Computed values

1. lone antimony atom on a free-standing one-layer 1H-WS$_2$ membrane with one missing S atom in the top face, adsorbed from above, 80-atom sheet supercell: r²SCAN+rVV10 energy of the highest occupied state referenced to the atom-side vacuum level -5.76 eV, LUMO level, with the atom-side vacuum level as zero -5.48 eV
2. bare Ir(111), reaction NMe2* → NMe* + CH3* (ligand's decomposition on a metal; following HNMe2 → NMe2* + H), 1.02 nm² cell: transition-state theory on RPBE//r²SCAN+rVV10 log k (base 10, s⁻¹), 100 °C -7.0, log k (base 10, s⁻¹), 200 °C -2.7, log k (base 10, s⁻¹), 300 °C 0.1, log k (base 10, s⁻¹), 400 °C 2.2
3. SH⁻ formation from gaseous CF$_3$SH by electron-induced ion-pair dissociation, leaving CF$_3$⁺, parent molecule: trifluoromethanethiol: PBE0-D3(BJ)//ωB97X-D3(BJ) (remark: not checked against measurements) thermodynamic threshold (T = 0 K) 10.06 eV
4. a shorted capacitor of tetragonal (P4mm) BaTiO3 (001) between Ru-ended RuAl(001) electrodes, 17 cation planes thick, ending in BaO, CsCl-type RuAl strained to fit the film, abrupt single-domain model: PBEsol on r²SCAN+rVV10 geometries (remark: the same calculation in HSE06 missed its lab check; the electrode is strained by up to 5.9%; carriers spilled into the film in r2SCAN+rVV10, so barriers and fields reflect a pinned band edge, not the interface) electron Schottky barrier height with polarization pointing away from the interface -0.02 eV, electron barrier Φ$_e$ at the interface with positive bound polarization charge -0.20 eV, φ$_{Bp}$ at the interface where P points from the electrode into the film 1.84 eV, p-type SBH (polarization into the interface) 2.02 eV